According to HSE06, Te-site O (OTe) in rhombohedral Bi2Te3 (occupying the 6c position, with site-to-neighbor distances to 3 Bi and 2 Te averaging 3.36 Å) has a shortest O–Te bond length, q = +2 of 1.99 Å, an off-center displacement of O (charge state +2) of 3.19 Å, a shortest O–Bi bond length, q = 0 of 2.29 Å and an off-center displacement of O (charge state 0) of 1.20 Å.